| compound | symmetry | case | theory | remark | result | experimental value |
|---|---|---|---|---|---|---|
| CsCl-type AuCs(110) | Pm$\bar{3}$m, No. 221 | 15.5 Å film | GGA-PBEsol | - | E$_{vac}$ − E$_{VBM}$ 3.86 eV | AuCs (Pm-3m): ionisation energy 4 eV (photoemission threshold) |
| TiMoN (titanium molybdenum nitride) | I$\bar{4}$m2, No. 119 | - | PET-MAD-S 1.6 (machine-learned potential) | - | lowest optical phonon frequency at Γ (imaginary shown as negative) 197.4 cm^-1 | - |
| BiSnSbTe$_4$ | R3m, No. 160 | - | PET-OMat-S (machine-learned potential) | doubtful: it includes the strain energy of another functional's geometry | E$_f$ -0.21 eV atom⁻¹ | - |
| 3R-NbS$_2$ | R3m, No. 160 | 2D form, 3 layers | r2SCAN+rVV10 | - | work function Φ 6.28 eV | - |